| Crystal | Space group | Theory | Remark | B_0 [GPa] |
|---|---|---|---|---|
| ZrSi3C4 | P-4m2 | PET-MAD-S 1.6 (machine-learned potential) | doubtful: the cell is unstable against strain in DFT | 192 |
| Cu2SnGeAs4 | I-4 | SevenNet-0 (machine-learned potential) | - | 62 |
| HfTa2O7 | #205 | PET-OMAD-S+D3(BJ) (machine-learned potential) | - | 45 |
| MgZrRuRh | #99 | PET-OMat-S (machine-learned potential) | - | 137 |